DFT results

r²SCAN gives Ta3B2 in P4/mbm a lattice constant a of 6.188 Å and a lattice constant c of 3.290 Å. As measured, it has a = 6.176, c = 3.284 Å (U3Si2 type). r²SCAN gives the Ni_Zn defect (next to 4 Au and 4 Rh) in Rh3AuZn4 in Pmmm (1/16 substitution) a lattice constant a of 3.099 Å, a lattice constant b of 4.196 Å, a lattice constant c of 8.422 Å, a mean distance from the doped site to its 8 nearest neighbours of 2.581 Å and a change in volume per atom of -0.591 %. r²SCAN predicts that ZrNiAuAl in P-6m2 has a lattice constant a of 4.253 Å and a lattice constant c of 8.392 Å. r²SCAN gives Te substituting for Sb (next to 4 Al) in In2Al3As3Sb2 in Imm2 (1 in 10) a lattice constant a of 4.257 Å, a lattice constant b of 4.289 Å, a lattice constant c of 30.25 Å, a mean distance from the doped site to its 4 nearest neighbours of 2.740 Å and a change in volume per atom of 0.495 %. r²SCAN predicts that the Sn_In defect in Mg6In2N in P4/mmm (1/8 substitution) has a lattice constant a of 4.403 Å, a lattice constant c of 8.846 Å, a mean distance from the doped site to its 12 nearest neighbours of 3.119 Å and a change in volume per atom of 0.114 %. PBEsol predicts that Sn3Ge8C3 in Cm has a lattice constant a of 6.603 Å, a lattice constant b of 3.812 Å and a lattice constant c of 22.29 Å. r²SCAN gives Fe substituting for Ni in Nb4NiInC2 in P-6m2 (1 in 4) a lattice constant a of 3.138 Å, a lattice constant c of 13.70 Å, a mean distance from the doped site to its 6 nearest neighbours of 2.658 Å and a change in volume per atom of 0.329 %. r2SCAN+D3(BJ) predicts that the Sn_Ta defect in 1T-tantalum disulfide in P-3m1 (1/18 substitution) has a lattice constant a of 3.394 Å, a lattice constant c of 5.888 Å, a mean distance from the doped site to its 6 nearest neighbours of 2.525 Å and a change in volume per atom of 1.187 %.